Simulation summary

monoclinic BaRbAsSe4 in #11 was studied in r2SCAN with spin–orbit coupling, where its energy separation of the spin-split valence bands equals 0.00 meV, its valence-band spin-splitting coefficient α equals 0.00 eV Å, its conduction-band spin splitting equals 0.00 meV and its CB spin-splitting coefficient α equals 0.00 eV Å.

monoclinic Ti5MgN6 in #12 was studied in r2SCAN meta-GGA, where its width of the photon-energy range with hyperbolic dispersion equals 0.00 eV and its avg. Im ε_inter for λ from 800 to 2500 nm equals 27.